First-principles data

- rhombohedral Ca3MgSc3Se8 (calcium magnesium scandium selenide) (space group R-3m): DFT (r2SCAN) intraband plasma frequency 2.30 eV, root mean square (RMS) electron velocity on the Fermi surface 4.36 ×10⁵ m/s, ρλ 40.9 ×10⁻¹⁶ Ω m², smallest principal plasma frequency 2.15 eV, highest plasma frequency ωp in any direction 2.37 eV, best-axis ρλ 39.2 ×10⁻¹⁶ Ω m²
- Zn2AlTe4 (space group P-42m): r²SCAN+rVV10 intraband plasma frequency 2.73 eV, root mean square (RMS) electron velocity on the Fermi surface 3.31 ×10⁵ m/s, ρλ 24.6 ×10⁻¹⁶ Ω m², smallest principal plasma frequency 2.51 eV, highest plasma frequency ωp in any direction 3.11 eV, best-axis ρλ 18.7 ×10⁻¹⁶ Ω m²
- orthorhombic Sc-Zn compound Sc2Zn (space group Cmcm): DFT (r2SCAN) ε1 at 633 nm -0.73, imaginary part of the dielectric function at 633 nm 17
- monoclinic Pt-Ga compound Pt7Ga3 (space group C2/m): DFT (r2SCAN) interband imaginary permittivity ε″ at 3 eV 14, interband imaginary permittivity ε″ at 5 eV 7.5